compound  symmetry  system  method  remark  result  measured
Ge3Si2  Imm2  neutral Si interstitial, 30-atom cell, Ge-rich  HSE  doubtful: it includes the strain energy of another functional's geometry  E_f 4.5 eV  -
germanium(IV) selenide  I4̄2d, No. 122  substitutional Cr on the Ge site, 1 of 10 replaced  HSE  -  calculated largest eigenvalue gap in the neighborhood of the Fermi level 1.304 eV; calculated HOMO-LUMO gap 1.304 eV; total magnetic moment per cell 2 Bohr magnetons; largest atomic spin magnetic moment 2.525 Bohr magnetons  undoped GeSe2 (amorphous): optical gap = 2.1 eV (298 K)
ordered Ta₀.₈Nb₀.₂  I4/m, No. 87  neutral Ta on the Nb site, supercell of 25 atoms  GGA-PBEsol  -  mean density of states in a window of roughly ±0.4 eV centred on E_F 1.329 states/eV per atom  -
Sr₂Ca₂SbBiO(100) slab  I4mm, No. 107  d_slab = 7.1 Å  r2SCAN+rVV10  -  work function φ 3.4 eV  -
barium yttrium oxide  Cmcm, No. 63  neutral H interstitial, supercell size: 28 atoms, reference: pure elements  r²SCAN  -  E_f 2.6 eV  -
Y₃Sc₂InN₆ (yttrium scandium indium nitride)  Cmmm, No. 65  (010) surface, d_slab = 7.1 Å  DFT-LDA  doubtful: it includes the strain energy of another functional's geometry  γ_surf 1.4 J m-2  -
Sc₂CrF₈ (scandium chromium fluoride)  C2/m, No. 12  (110) surface, d_slab = 10.2 Å  HISS  -  electron affinity 3.0 eV  -
Mg-Cu-Zn compound Mg₅CuZn₄  P4/mmm, No. 123  neutral Cu vacancy defect, supercell size: 40 atoms, reference: pure elements  r²SCAN  -  E_f 0.4 eV  -
MgMn2Cl6  C2/m  -  HSE  not the ground state  net magnetic moment μ 1.1 Bohr magnetons per atom  -
ordered W₀.₈Mo₀.₂S₁.₂Te₀.₈  Cm, No. 8  2D form, 2L  r2SCAN+D3(BJ)  doubtful  VBM depth below vacuum 4.4 eV  -
NaBi₃O₄Br₂(110) slab  Amm2, No. 38  d_slab = 3.9 Å  HSE  -  γ_surf 0.4 J m-2  -
Sc-Ir-Ga compound Sc₂Ir₃Ga  P3̄m1, No. 164  substitutional Zn on the Ga site, 1 of 6 replaced  HSE  -  mean density of states in a window of roughly ±0.4 eV centred on E_F 0.152 states/eV per atom  -
Sc-Hf compound Sc₇Hf₂  P3̄1m, No. 162  neutral Sc vacancy defect (next to 6 Hf and 6 Sc), supercell of 27 atoms  r²SCAN  -  average outward relaxation of the first-neighbor shell around the defect 0.036 Å; largest displacement magnitude among host-lattice atoms 0.084 Å  -
BaFeCoP₂ (barium iron cobalt phosphide)  I4̄m2, No. 119  neutral Fe vacancy defect, supercell size: 25 atoms, reference: pure elements  GGA-PBEsol  -  E_f 1.8 eV  -
ordered KNa₀.₅Li₀.₅Te  P4̄m2, No. 115  -  TASK  doubtful  hole effective mass m_h* harmonically averaged over directions 1.070 m_0  -
Ag-Al compound AgAl₇  R3̄m, No. 166  -  EAM (force field)  -  lowest zone-centre optic mode frequency (negative when imaginary) 40.45 cm^-1  -
ordered Mg₀.₅Cd₀.₂₅Zn₀.₂₅O(100) slab  I4̄2m, No. 121  d_slab = 7.1 Å  r²SCAN  -  electron affinity 6.0 eV  -
Ta-Ga-Al compound TaGa₂Al  I4/mmm, No. 139  (100) surface, d_slab = 11.4 Å  optB88-vdW  -  calculated E_gap 0.0 eV  -
Mg-Ti-Rh compound Mg₃TiRh₄  R3̄m, No. 166  neutral Mg vacancy defect (next to 6 Mg and 8 Rh), supercell of 32 atoms  r²SCAN  -  average outward relaxation of the first-neighbor shell around the defect -0.032 Å; largest displacement magnitude among host-lattice atoms 0.045 Å  -
Zr₃PdPt₃As₄ (zirconium palladium platinum arsenide)  Cm, No. 8  -  GGA-PBEsol  -  E_form -0.8 eV atom⁻¹  -
Mg3RuPd2Sn3  P-62m  Ga substituting for Sn, 1 in 9  GGA-PBEsol  -  substitution energy E_sub 0.0 eV  -
La-Rh-Zn compound LaRh₂Zn₃  P6/mmm, No. 191  -  vdW-DF2  -  mean density of states in a window of roughly ±0.4 eV centred on E_F 0.500 states/eV per atom  -
MnP-type nickel monosilicide(001) slab  -  d_slab = 11.0 Å  vdW-DF2  -  mean density of states in a window of roughly ±0.2 eV centred on E_F 0.491 states/eV per atom  -
Pd₅AgSe (palladium silver selenide)  P4/mmm, No. 123  substitutional Pt on the Pd site (12-fold site), 1 of 20 replaced  DFT-LDA  doubtful: it includes the strain energy of another functional's geometry  substitution energy E_sub 0.1 eV  -